According to r2SCAN+rVV10, K3ClF2 (Immm) has an energy offset between the first and second valence bands of 0.22 eV.